crystal	theory	shortest Ta–Si bond length between adsorbate and surface [Å]	shortest adsorbate-surface Ta-Ta bond length [Å]	shortest C–Ta bond length between adsorbate and surface [Å]	shortest H–Ta bond length between adsorbate and surface [Å]	maximum Ta-C bond length within the adsorbate [Å]	maximum C-H bond length within the adsorbate [Å]
adsorbed Ta(CH3)2 on Si-terminated TaSi2(10-12)	rev-vdW-DF2	2.59	3.01	2.62	2.23	2.24	1.13